Computed values

At the DFT-r2SCAN level, Ba1 F6 Pd1 (R-3, rhombohedral) shows a barium electric field gradient (V_zz) of 6.14 ×10²¹ V/m², an EFG asymmetry parameter η at the Ba site of 0.00, a modulus of the barium nuclear quadrupole coupling e²Qq/h of 35.0 MHz, a highest Ba NQR frequency of 17.5 MHz, a fluorine electric field gradient (V_zz) of 21.0 ×10²¹ V/m² and an EFG asymmetry parameter η at the F site of 0.10.

According to DFT-r2SCAN, Mg1 O6 V2 (Amm2, orthorhombic) has a magnesium electric field gradient (V_zz) of 0.84 ×10²¹ V/m², an EFG asymmetry parameter η at the Mg site of 0.97, a modulus of the magnesium nuclear quadrupole coupling e²Qq/h of 4.02 MHz and a highest Mg NQR frequency of 1.07 MHz.

At the r²SCAN+rVV10 level, Se2 Te1 Zn3 (Cc, monoclinic) shows a tellurium electric field gradient (V_zz) of -2.36 ×10²¹ V/m² and an EFG asymmetry parameter η at the Te site of 0.36.

According to DFT-r2SCAN, SrPtAl2 (Cmcm) has a strontium electric field gradient (V_zz) of -8.03 ×10²¹ V/m², an EFG asymmetry parameter η at the Sr site of 0.78, a modulus of the strontium nuclear quadrupole coupling e²Qq/h of 59.3 MHz, a highest Sr NQR frequency of 9.37 MHz, an aluminum electric field gradient (V_zz) of 3.24 ×10²¹ V/m² and an EFG asymmetry parameter η at the Al site of 0.02.

At the DFT-r2SCAN level, Ca1 Ga1 La2 O1 (P4/mmm, tetragonal) shows a calcium electric field gradient (V_zz) of -3.52 ×10²¹ V/m², an EFG asymmetry parameter η at the Ca site of 0.00, a modulus of the calcium nuclear quadrupole coupling e²Qq/h of 3.48 MHz, a highest Ca NQR frequency of 0.745 MHz, a lanthanum electric field gradient (V_zz) of -9.22 ×10²¹ V/m² and an EFG asymmetry parameter η at the La site of 0.17.

According to r²SCAN+rVV10, Mg1 Na2 Po2 (Ibam, orthorhombic) has a sodium electric field gradient (V_zz) of -0.55 ×10²¹ V/m², an EFG asymmetry parameter η at the Na site of 0.25, a modulus of the sodium nuclear quadrupole coupling e²Qq/h of 1.38 MHz, a highest Na NQR frequency of 0.699 MHz, a magnesium electric field gradient (V_zz) of 0.39 ×10²¹ V/m² and an EFG asymmetry parameter η at the Mg site of 0.40.

According to DFT-r2SCAN, Pd13 Se2 (P-1, triclinic) has a selenium electric field gradient (V_zz) of -2.88 ×10²¹ V/m² and an EFG asymmetry parameter η at the Se site of 0.76.

At the DFT-r2SCAN level, Zn2AsPO7 (Cm) shows a zinc electric field gradient (V_zz) of 6.72 ×10²¹ V/m², an EFG asymmetry parameter η at the Zn site of 0.16, a modulus of the zinc nuclear quadrupole coupling e²Qq/h of 19.8 MHz, a highest Zn NQR frequency of 5.91 MHz, an arsenic electric field gradient (V_zz) of 15.9 ×10²¹ V/m² and an EFG asymmetry parameter η at the As site of 0.15.

At the DFT-r2SCAN level, La5Mg4Al (P4/mmm) shows an aluminum electric field gradient (V_zz) of -1.26 ×10²¹ V/m², an EFG asymmetry parameter η at the Al site of 0.00, a modulus of the aluminum nuclear quadrupole coupling e²Qq/h of 4.45 MHz and a highest Al NQR frequency of 1.34 MHz.

At the DFT-r2SCAN level, Be1 Cd1 Se2 (P-4m2, tetragonal) shows a selenium electric field gradient (V_zz) of -6.78 ×10²¹ V/m² and an EFG asymmetry parameter η at the Se site of 0.23.

According to DFT-r2SCAN, Al5 Ni1 (P4/mmm, tetragonal) has a nickel electric field gradient (V_zz) of 0.48 ×10²¹ V/m², an EFG asymmetry parameter η at the Ni site of 0.00, a modulus of the nickel nuclear quadrupole coupling e²Qq/h of 1.88 MHz and a highest Ni NQR frequency of 0.942 MHz.

According to r²SCAN+U+rVV10, At1 Ba1 Mn1 O2 (Cmcm, orthorhombic) has a barium electric field gradient (V_zz) of -7.21 ×10²¹ V/m², an EFG asymmetry parameter η at the Ba site of 0.17, a modulus of the barium nuclear quadrupole coupling e²Qq/h of 41.1 MHz, a highest Ba NQR frequency of 20.7 MHz, a manganese electric field gradient (V_zz) of 9.97 ×10²¹ V/m² and an EFG asymmetry parameter η at the Mn site of 0.22.

At the r²SCAN+U level, beta′-LiNiPO4 shows a lithium electric field gradient (V_zz) of -0.24 ×10²¹ V/m², an EFG asymmetry parameter η at the Li site of 0.04, a modulus of the lithium nuclear quadrupole coupling e²Qq/h of 0.233 MHz, a highest Li NQR frequency of 0.117 MHz, a nickel electric field gradient (V_zz) of -4.01 ×10²¹ V/m² and an EFG asymmetry parameter η at the Ni site of 0.10.

At the DFT-r2SCAN level, Ti2RhPdCu2Al2 (P-4m2) shows a titanium electric field gradient (V_zz) of -0.70 ×10²¹ V/m², an EFG asymmetry parameter η at the Ti site of 0.96, a modulus of the titanium nuclear quadrupole coupling e²Qq/h of 4.16 MHz, a highest Ti NQR frequency of 0.802 MHz, a rhodium electric field gradient (V_zz) of 0.30 ×10²¹ V/m² and an EFG asymmetry parameter η at the Rh site of 0.00.

According to DFT-r2SCAN, SrCa4S5 (C2/m) has a strontium electric field gradient (V_zz) of 0.96 ×10²¹ V/m², an EFG asymmetry parameter η at the Sr site of 0.42, a modulus of the strontium nuclear quadrupole coupling e²Qq/h of 7.08 MHz and a highest Sr NQR frequency of 1.16 MHz.

At the DFT-r2SCAN level, Ba6 Cu1 In2 N1 (C2/m, monoclinic) shows a copper electric field gradient (V_zz) of -0.37 ×10²¹ V/m², an EFG asymmetry parameter η at the Cu site of 0.75, a modulus of the copper nuclear quadrupole coupling e²Qq/h of 1.94 MHz, a highest Cu NQR frequency of 1.06 MHz, an indium electric field gradient (V_zz) of 3.56 ×10²¹ V/m² and an EFG asymmetry parameter η at the In site of 0.75.

At the DFT-r2SCAN level, Mn5 Nb4 Ti1 (P4/mmm, tetragonal) shows a titanium electric field gradient (V_zz) of -0.48 ×10²¹ V/m², an EFG asymmetry parameter η at the Ti site of 0.00, a modulus of the titanium nuclear quadrupole coupling e²Qq/h of 2.85 MHz and a highest Ti NQR frequency of 0.611 MHz.

According to DFT-r2SCAN, Gd2TcGa6 (Fm-3m) has a gadolinium electric field gradient (V_zz) of 0.00 ×10²¹ V/m², a technetium electric field gradient (V_zz) of 0.00 ×10²¹ V/m², a gallium electric field gradient (V_zz) of -2.83 ×10²¹ V/m², an EFG asymmetry parameter η at the Ga site of 0.04, a modulus of the gallium nuclear quadrupole coupling e²Qq/h of 11.7 MHz and a highest Ga NQR frequency of 5.86 MHz.

According to DFT-r2SCAN, Ag1 Mg4 Pd1 Rh2 (R-3m, rhombohedral) has a rhodium electric field gradient (V_zz) of 0.11 ×10²¹ V/m², an EFG asymmetry parameter η at the Rh site of 0.00, a palladium electric field gradient (V_zz) of -0.26 ×10²¹ V/m², an EFG asymmetry parameter η at the Pd site of 0.00, a modulus of the palladium nuclear quadrupole coupling e²Qq/h of 4.10 MHz and a highest Pd NQR frequency of 1.23 MHz.

At the r²SCAN+rVV10 level, Rb2FeCrSe4 (Fddd) shows a chromium electric field gradient (V_zz) of 3.24 ×10²¹ V/m², an EFG asymmetry parameter η at the Cr site of 0.26, a modulus of the chromium nuclear quadrupole coupling e²Qq/h of 11.8 MHz, a highest Cr NQR frequency of 5.94 MHz, a selenium electric field gradient (V_zz) of -6.36 ×10²¹ V/m² and an EFG asymmetry parameter η at the Se site of 0.77.

According to r²SCAN+rVV10, PbYGaCl6 (P42nm) has a lead electric field gradient (V_zz) of -4.35 ×10²¹ V/m², an EFG asymmetry parameter η at the Pb site of 0.37, an yttrium electric field gradient (V_zz) of 2.05 ×10²¹ V/m², an EFG asymmetry parameter η at the Y site of 0.59, a gallium electric field gradient (V_zz) of 0.54 ×10²¹ V/m² and an EFG asymmetry parameter η at the Ga site of 0.75.

According to DFT-r2SCAN, Al1 La2 Pd4 Zn3 (P-4m2, tetragonal) has a lanthanum electric field gradient (V_zz) of -1.36 ×10²¹ V/m², an EFG asymmetry parameter η at the La site of 0.07, a modulus of the lanthanum nuclear quadrupole coupling e²Qq/h of 6.76 MHz, a highest La NQR frequency of 1.45 MHz, an aluminum electric field gradient (V_zz) of -0.90 ×10²¹ V/m² and an EFG asymmetry parameter η at the Al site of 0.00.

According to DFT-r2SCAN, V2Fe5 (I4/mmm) has a vanadium electric field gradient (V_zz) of 2.24 ×10²¹ V/m², an EFG asymmetry parameter η at the V site of 0.00, a modulus of the vanadium nuclear quadrupole coupling e²Qq/h of 2.81 MHz and a highest V NQR frequency of 0.603 MHz.

At the r²SCAN+rVV10 level, Ge2 P3 Rb1 Si1 (Pmc2_1, orthorhombic) shows a rubidium electric field gradient (V_zz) of -6.48 ×10²¹ V/m², an EFG asymmetry parameter η at the Rb site of 0.97, a modulus of the rubidium nuclear quadrupole coupling e²Qq/h of 20.9 MHz, a highest Rb NQR frequency of 12.0 MHz, a silicon electric field gradient (V_zz) of -2.84 ×10²¹ V/m² and an EFG asymmetry parameter η at the Si site of 0.01.

According to r²SCAN+U, Y3MnO7 (C2221) has a manganese electric field gradient (V_zz) of 3.50 ×10²¹ V/m², an EFG asymmetry parameter η at the Mn site of 0.87, a modulus of the manganese nuclear quadrupole coupling e²Qq/h of 27.9 MHz and a highest Mn NQR frequency of 7.54 MHz.

According to DFT-r2SCAN, Ge1 Pt9 Sc2 (P4/mmm, tetragonal) has a scandium electric field gradient (V_zz) of 0.12 ×10²¹ V/m², an EFG asymmetry parameter η at the Sc site of 0.00, a modulus of the scandium nuclear quadrupole coupling e²Qq/h of 0.614 MHz, a highest Sc NQR frequency of 0.132 MHz, a germanium electric field gradient (V_zz) of 0.29 ×10²¹ V/m² and an EFG asymmetry parameter η at the Ge site of 0.00.

At the DFT-r2SCAN level, Ca3SiO4Br2 (P-1) shows a silicon electric field gradient (V_zz) of 1.77 ×10²¹ V/m² and an EFG asymmetry parameter η at the Si site of 0.20.

At the DFT-r2SCAN level, Ni4 Sn1 Y1 (Cmmm, orthorhombic) shows an yttrium electric field gradient (V_zz) of 7.30 ×10²¹ V/m², an EFG asymmetry parameter η at the Y site of 0.71, a tin electric field gradient (V_zz) of -8.18 ×10²¹ V/m² and an EFG asymmetry parameter η at the Sn site of 0.16.

At the DFT-r2SCAN level, Ag3 Cu1 Se2 (I4_132, cubic) shows a selenium electric field gradient (V_zz) of -6.52 ×10²¹ V/m² and an EFG asymmetry parameter η at the Se site of 0.00.

According to DFT-r2SCAN, quasi-skutterudite Sr3Ir4Sn13 has a strontium electric field gradient (V_zz) of 5.27 ×10²¹ V/m², an EFG asymmetry parameter η at the Sr site of 0.00, a modulus of the strontium nuclear quadrupole coupling e²Qq/h of 38.9 MHz and a highest Sr NQR frequency of 6.48 MHz.

At the r²SCAN+rVV10 level, Al1 Bi2 Fr2 Li1 (Ibam, orthorhombic) shows a francium electric field gradient (V_zz) of -4.64 ×10²¹ V/m², an EFG asymmetry parameter η at the Fr site of 0.55, a lithium electric field gradient (V_zz) of 0.084 ×10²¹ V/m², an EFG asymmetry parameter η at the Li site of 0.42, a modulus of the lithium nuclear quadrupole coupling e²Qq/h of 0.081 MHz and a highest Li NQR frequency of 0.042 MHz.

According to DFT-r2SCAN, Li4TeS (P4/mmm) has a lithium electric field gradient (V_zz) of -0.043 ×10²¹ V/m², an EFG asymmetry parameter η at the Li site of 0.73, a modulus of the lithium nuclear quadrupole coupling e²Qq/h of 0.041 MHz, a highest Li NQR frequency of 0.022 MHz, a tellurium electric field gradient (V_zz) of 9.21 ×10²¹ V/m² and an EFG asymmetry parameter η at the Te site of 0.00.